LiMgCdAlO4 (space group Pc) by DFT-r2SCAN -> V/N 11.8 Å³/atom
CeGdO$_{3}$F (space group Cmme, No. 67) by DFT-r2SCAN -> V/N 13.6 Å³/atom
Cs$_{2}$TeO$_{4}$ (space group Pnma, No. 62) by DFT-r2SCAN -> V/N 23.9 Å³/atom
scandium titanium rhenium nitride (Sc$_{3}$Ti$_{4}$ReN$_{8}$) (space group Cm, No. 8) by DFT-r2SCAN -> V/N 10.1 Å³/atom
hafnium tantalum molybdenum carbide (Hf$_{2}$TaMoC$_{4}$) (space group P6$_{3}$/mmc, No. 194) by DFT-r2SCAN -> V/N 11.5 Å³/atom
ZnSi3C2N2 (space group P-4m2) by DFT-r2SCAN -> V/N 10.3 Å³/atom
TlLu17Ga18O54 (space group P3m1) by DFT-r2SCAN -> V/N 11.9 Å³/atom
ZnSbO3F (space group P-1) by r²SCAN+rVV10 -> V/N 11.1 Å³/atom
Ba3GeO4 (space group R3m) by DFT-r2SCAN -> V/N 19.6 Å³/atom
barium aluminum thorium oxide (BaAl$_{2}$ThO$_{6}$) (space group P$\bar{1}$, No. 2) by DFT-r2SCAN -> V/N 15.6 Å³/atom
Ag$_{2}$InBSe$_{4}$ (space group I$\bar{4}$, No. 82) by DFT-r2SCAN -> V/N 23.5 Å³/atom
Ni26IrPt4AuGe30BAs (space group Pm) by DFT-r2SCAN -> V/N 13.8 Å³/atom
Sc4Se3SCl4 (space group P21/m) by r²SCAN+D4 -> V/N 24.5 Å³/atom
CuAsS2 (space group Pnma) by r²SCAN+rVV10 -> V/N 18.9 Å³/atom
neodymium nickel boride (Nd$_{3}$Ni$_{7}$B$_{2}$) (space group P6$_{3}$/mmc, No. 194) by DFT-r2SCAN -> V/N 13.8 Å³/atom
bismuth magnesium oxide (Bi$_{2}$MgO$_{6}$) (space group P321, No. 150) by DFT-r2SCAN -> V/N 12.3 Å³/atom